According to B2GP-PLYP-D3(BJ)//ωB97X-D3(BJ), the gas-phase ion-pair formation e⁻ + ZrCl2(OMe)2 → ZrCl2(OMe)⁺ + OCH3⁻ + e⁻ (remark: not checked against measurements) has a thermochemical threshold energy at 0 K of 10.63 eV.